Calculated properties

HSE06@PBE run on alpha-NaFeO2-type HfSrN₂, (11-20) surface, 4.9 Å slab finished: calculated smallest direct gap = 1.170 eV
HSE06@PBE run on ordered In₀.₅Ga₀.₅Se (P6₃mc) finished: calculated smallest direct gap = 1.062 eV